Calculated properties

compound, space group, theory, result
MgMnF4, C2/c, r2SCAN+U shifted to the HSE06 gap, lowest photon energy with direct absorption coefficient α_dir ≥ 1 μm⁻¹ 6.96 eV; theoretical onset energy in excess of the band gap Eg 1.37 eV; lowest photon energy with direct absorption coefficient α_dir ≥ 10 μm⁻¹ 8.79 eV; coefficient of direct absorption for 589 nm light 0.00 per μm; limiting efficiency of a 0.5-micrometre-thick solar cell based on the direct absorption spectrum 0.0 %
FeAm4OS6, P63mc, r²SCAN, magnetic moment per atom 1.67 μB per atom
La3NiIr2Sn3, P-62m, r²SCAN, "abs. cross section per particle volume (small sphere in water, 400–700 nm) 12 μm²/μm³; abs. cross section per particle volume (small sphere in water, 700–1350 nm) 4.3 μm²/μm³"
NbV2Au2, I4/mmm, r²SCAN, zz component of the Nb electric-field-gradient tensor in its principal axis system 1.86 ×10²¹ V/m²; EFG asymmetry parameter η at the Nb site 0.07; absolute value of the nuclear quadrupole coupling constant of niobium 14.4 MHz; highest pure quadrupole resonance frequency of niobium 2.40 MHz; zz component of the V electric-field-gradient tensor in its principal axis system 0.56 ×10²¹ V/m²; EFG asymmetry parameter η at the V site 0.37
CaLaPd2Pt6B2, P6/mmm, r²SCAN, "abs. cross section per particle volume (small sphere in water, 400–700 nm) 16 μm²/μm³; abs. cross section per particle volume (small sphere in water, 700–1350 nm) 5.1 μm²/μm³"
CaCuScS3, Pnma, r²SCAN, ⟨q_Bader⟩(Ca) 1.54 e; ⟨q_Bader⟩(Cu) 0.41 e; ⟨q_Bader⟩(Sc) 1.85 e; ⟨q_Bader⟩(S) -1.27 e
Na3CeY2O6, C2/m, r2SCAN+U, volume 14.4 A^3/atom
Sc2AgZn, Fm-3m, r²SCAN, average volume of scandium atoms by Bader partitioning 12.2 Å^3; average volume of silver atoms by Bader partitioning 28.1 Å^3; average volume of zinc atoms by Bader partitioning 24.6 Å^3